First-principles data

hydroxylated m-HfO₂(001) slab with 7.6 bridge-bonded OH per nm² of surface, Zr atom (in C9H17N2Zr; bonded to H, 2 N and 6 C, and to 3 O of the surface) of the adsorbed product of the step O-H* + ZrCp(NMe2)3 → O-Zr(C5H5)(NMe2)2* + HNMe2, at a coverage of 0.95/nm² by HSE06 ΔSCF on r2SCAN+rVV10 geometries (remark: its lab check passed, but had no case like this; its calibration, in a metal, may not carry over; the product may have lower forms; less sure for a transition metal in a compound) -> core-level Zr 3d5/2 binding energy (from the vacuum level of the adsorbate-free surface, calibrated to one measured line) 186.47 eV
gaseous Ni(CO)3(PMe3), name: tricarbonyl(trimethylphosphine)nickel by G0W0@ωB97X-D3(BJ)//ωB97X-D3(BJ) (remark: not checked against measurements) -> binding energy of occupied level 19 (counted from the highest, with levels of like energy grouped) 24.7 eV, binding energy of occupied level 20 (counted from the highest, with levels of like energy grouped) 34.3 eV